First-principles data

Sc5Te4Se4 (C2/m) | r²SCAN+rVV10 | volume per atom 27.2 Å^3/atom
Ni$_{14}$VSi (No. 47) | DFT-r2SCAN | max. atomic moment 0.83 μ_B | μ_0M_s 0.51 T | abs(P(E$_F$)) 69 % | energy advantage of parallel spin alignment over the best alternative arrangement 31 meV per magnetic atom
SrBaAs (No. 166) | rev-vdW-DF2 | net magnetic moment μ 0.00 μB/atom
Cu$_4$MgLu (No. 216) | DFT-r2SCAN | volume per atom 14.9 Å^3/atom
HfLu$_3$N$_4$ (No. 166) | DFT-r2SCAN | formation energy from the elements -2.06 eV atom⁻¹
HgHfSc$_3$B$_7$(0001) surface (No. 164) | DFT-r2SCAN | electron work function 4.38 eV
Pt$_3$Co$_2$Nb$_{10}$ (No. 31) | DFT-r2SCAN | formation energy from the elements -0.36 eV atom⁻¹
Cr$_4$Al$_2$O$_9$(01-11) surface (No. 165) | DFT-r2SCAN (remark: may be polar) | surface energy γ 2.14 J/m²
Zr2O3(TeO3) (P21) | DFT-r2SCAN | ρ 5.74 g cm⁻³ | E$_{coh}$ per atom 6.18 eV atom⁻¹
In$_2$SiO$_5$ (No. 14) | DFT-r2SCAN | volume per atom 11.6 Å^3/atom
Al$_3$ZnCuNa$_2$Si$_2$ (No. 44) | DFT-r2SCAN | volume per atom 18.7 Å^3/atom
monoclinic GaAlO3 (C2/m) | DFT-HSE06 | ρ 4.89 g cm⁻³ | energy relative to competing phases 1 meV/atom
Ba5Nb2O9(O2) (Cmcm) | DFT-HSE06 | calculated band gap 4.11 eV
CsTaF6 (R-3) | DFT-r2SCAN | ρ 4.90 g cm⁻³ | energy relative to competing phases -65 meV/atom
RuSrO$_4$ (No. 141) | DFT-r2SCAN | bulk modulus K 65 GPa
BaAu5 (P6/mmm) | DFT-r2SCAN | modulus of rigidity 17 GPa | E-modulus 48 GPa